## Zr3PtCu2Al3(10-10) (space group P-62m), 17.0 Å film
HSE12s results
remark: doubtful: it includes the strain energy of another functional's geometry
surface energy: 2.17 J/m2

## Pd3Bi2S2 (space group C2/m), nickel substituting for palladium (site 2 of 3), 1 in 12
r2SCAN results
lattice constant a: 11.83 Å
lattice constant b: 8.401 Å
lattice constant c: 8.276 Å
mean distance from the doped site to its 2 nearest neighbours: 2.175 Å
change in volume per atom: -1.010 %

## Sc6As3Sb2Bi (space group C2/m)
rMS-RPBEl results
remark: doubtful: it includes the strain energy of another functional's geometry
energy of formation: -1.14 eV/atom

## Ge5SSe3Te (space group R3m), gallium substituting for germanium (next to 3 S), 1 in 20
HSE06 results
substitution energy: -0.25 eV

## Sr2HgAsSb (space group Cmc21), (110) surface, 8.8 Å film
BLYP+D3 results
ionization energy: 2.16 eV

## ordered K1.5Na1.5Bi (space group P3m1), cesium substituting for potassium (next to 4 Bi, 1 K and 6 Na), 1 in 12
HSE06 results
lattice constant a: 5.685 Å
lattice constant c: 10.98 Å
mean distance from the doped site to its 11 nearest neighbours: 3.822 Å
change in volume per atom: 1.961 %

## Ti4RuPd (space group P4/mmm)
WC results
computed band gap: 0.00 eV

## TaGaOCl4 (space group P1)
M05 results
computed band gap: 3.90 eV

## SrRhAs (space group P213), (001) surface, 13.0 Å film
HSE06 results
remark: doubtful: it includes the strain energy of another functional's geometry
surface energy: 1.05 J/m2

## In2Ga2P3As (space group P1), cadmium substituting for gallium (site 3 of 4), 1 in 8
r2SCAN results
computed widest gap near the Fermi level: 0.878 eV
computed gap between filled and empty levels: 0.000 eV

## Pd2ZnIn (space group P4/mmm), mercury substituting for indium, 1 in 8
HSE06 results
substitution energy: 0.55 eV

## Ti2CrIr2CoGa2 (space group P-4m2), vanadium substituting for chromium, 1 in 4
r2SCAN results
lattice constant a: 4.281 Å
lattice constant c: 6.096 Å
mean distance from the doped site to its 8 nearest neighbours: 2.655 Å
change in volume per atom: 0.516 %